DFT results

According to PBEsol, ordered In0.5Al0.5Te (I-42d) has an electron band mass of 0.32 m₀.
At the HSE06 level, Y3GaO6 (Cmc2_1) (ε = +2.4% along [100], all other strain components zero) (remark: doubtful) shows a directional harmonic mean hole mass ⟨1/mh*⟩⁻¹ of 1.810 m₀.
According to HSE06, CaEuFe4Si4 (Cmmm) (ε_biax = -1% in the (010) plane) has a calculated E_gap of 0.0 eV.
According to PBEsol, BaFe3O4 (Cmmm) has a volume per atom of 15 Å³/atom.
At the HSE06 level, lead molybdenum oxide (I4_1/amd) shows a heat of formation of -1.8 eV per atom. Experimentally, PbMoO4 (wulfenite, I41/a) has a formation enthalpy of -1051.9 kJ/mol (298.15 K).
At the BEEF-vdW level, ordered Mo0.25W0.75Rh2 (Pm) (remark: doubtful: it includes the strain energy of another functional's geometry) shows an energy relative to the Cm ordering of -0.140 meV per atom.
At the SevenNet-0 (machine-learned potential) level, ScAu4Sn (F-43m) shows a heat of formation of -0.3 eV per atom.
At the EAM (force field) level, NiAl5 (P-3m1) shows a G_VRH of 30.26 GPa, a Young's modulus E in the Hill approximation of 80.18 GPa, a C11 of 139.9 GPa, a C12 of 66.89 GPa, a C13 of 53.50 GPa and a C33 of 86.04 GPa.